Compound & System & Functional & Remark & O vacancy filling energy relative to ½Cl$_{2}$ (q = 0 empty, q = +1 filled, E$_{F}$ at the CBM, negative if exothermic) [eV] & O vacancy filling energy relative to ½Cl$_{2}$ (q = +2 empty, q = +1 filled, E$_{F}$ at the CBM, negative if exothermic) [eV] \\
\hline
amorphous InGaZnO$_{4}$ with one O atom replaced by Cl & on a threefold-coordinated O site with Ga (1.89, 1.89 Å) and In (2.20 Å) neighbors in the pristine host & HSE06 & a learned potential made the glass; not checked against measurements; one site in one model & -1.55 & -0.74 \\